First-principles data

1. Cd5Nd2S8 (P2/m, no. 10): r2SCAN meta-GGA formation energy -1.24 eV per atom